First-principles data

crystal; space group; system; functional; remark; result
a free-standing (001) film of 6 cation layers cut from monoclinic (P21/c) HfO2; -; 2×1 cell, bare, doped with 2 N for O and 1 O vacancy per 53 Å² cell, dopants in the outermost cation layer; r2SCAN+rVV10; not checked against measurements; "dissolution energy of N from NH3 with formation of H2O 2.691 eV per N; doping-induced shift of the dopant-side vacuum level relative to the far-side vacuum level -0.08 eV"
ZnInGaO4 (indium gallium zinc oxide); R3m; oxygen monovacancy (V_O), ordered model, (1 Ga + 3 In)-coordinated O site, charge +2, no free-carrier scattering, averaged over directions; HSE06 (partly with r2SCAN force constants) + T-matrix and Boltzmann transport; "the same calculation in r2SCAN missed its lab check on dopants that give free carriers; the defect's scattering is probably a little low; the real, disordered material conducts heat much less well; a lower structure may have been missed; this charge state may not be the stable one"; "phonon thermal conductivity at room temperature and a defect density of 1 × 10¹⁷ cm⁻³ 25.4 W m-1 K-1; lattice thermal conductivity at room temperature for a defect concentration of 1 × 10¹⁸ cm⁻³ 25.3 W m-1 K-1; κ_lat(300 K) at a defect concentration of 1×10¹⁹ cm⁻³ 24.8 W m-1 K-1; k_ph (300 K, defect conc. 1e20 cm⁻³) 21.4 W m-1 K-1; phononic thermal conductivity at room temperature with 1 × 10²¹ defects per cubic centimetre 13.3 W m-1 K-1"
amorphous SiO2 surface bearing 4.1 OH groups per nm²; -; "MoCl5 adsorbed on a full inhibitor layer of butylphosphonic acid (bound by BuPO3H2 + OH* → PC4H10O3* + H2O; 3.4 per nm²), less one molecule per cell,, 1.45 nm² cell"; r2SCAN+rVV10; "one patch of a glass that a learned potential made; the slab has a lower form"; "minimum interatomic distance between Cl of the adsorbed molecule and H of the substrate surface 2.18 Å; d(Mo_mol···O_inh), shortest 2.05 Å; precursor Mo height relative to the top of the undisturbed layer (highest heavy atom) -3.0 Å; net molecular charge in the adsorbed state (Bader partitioning) -0.15 e"
(110)-oriented Mo with a (2×1) superstructure of O in threefold hollows (one O per two surface Mo atoms); -; "reaction Hf(NMe2)4 → C8H23HfN4* + H* (by C-H scission, on the surface's metal atoms; Hf(NMe2)4 = tetrakis(dimethylamido)hafnium), 1.12 nm² cell, gas at 10 Pa"; transition-state theory on r2SCAN+rVV10; "this method missed its lab check on sticking probabilities; a lower path may exist; crowded by its periodic images; other bonds change too; the adsorbed molecule has a nearly broken bond; with estimated vibrations"; "Arrhenius parameter E_a for the rate constant from the adsorbed state at 250 °C 0.82 eV; lg(A/s⁻¹) for the forward reaction of the adsorbed reactant, T = 250 °C 12.6; log10 of the rate constant from the adsorbed state in s⁻¹ at 250 °C 4.7"
F-terminated Si(100)-(2×1), one F per dimer atom; -; "etch step F(g) → F (on its neighbour Si), with the surface's Si-Si parted (the first reaction of F• near the Si-Si back bond of (*Si)2SiF2; once the site has reacted with 1 F2), 1.18 nm² cell"; RPBE//r2SCAN+rVV10; not checked against measurements; energy change from the separated reactants to the product -2.83 eV
Ru (ruthenium); P63/mmc; Ir_Ru at an edge ⟨a⟩ dislocation with a prismatic glide plane, Burgers vector 1/3⟨11-20⟩, line along [0001], glide plane (1-100), one defect per 8.5 Å of line; PBEsol; -; "distance between Ir and its closest neighboring atom in the bulk 2.64 Å; net charge on the iridium atom from Löwdin population analysis, in the bulk 0.27 e"